When iridium on a lattice site (Ir_Pd) in face-centered cubic palladium (substituted fraction x = 1/27) is calculated with SevenNet-l3i5 (machine-learned potential), the substitution energy is 0.46 eV.
We ran PW91 on germanium incorporated on the aluminum sublattice (Ge_Al) in monoclinic GaAl2InSc4N8 (P2/m, no. 10) (substituted fraction x = 1/4) (remark: doubtful: it includes the strain energy of another functional's geometry) and found that its substitution energy is 3.23 eV.
We ran DFT-r2SCAN on nitrogen incorporated on the oxygen sublattice (N_O) in rutile-type rhodium(IV) oxide (substituted fraction x = 1/16) and found that its substitution energy is 2.47 eV.
We ran LAK on arsenic incorporated on the nitrogen sublattice (As_N) in tetragonal Ti2CN (I4_1/amd, no. 141) (substituted fraction x = 1/8) (remark: doubtful: it includes the strain energy of another functional's geometry) and found that its substitution energy is 5.53 eV.